V3Pd2Pt (space group P4/mmm) (+2.4% uniaxial strain along [110], other dimensions held) was studied in mBEEF (remark: doubtful: the reference from which the result counts may be unsound), where its energy relative to the unstrained cell equals 3.548 meV/atom and its uniaxial stress, positive in tension equals 6.478 GPa.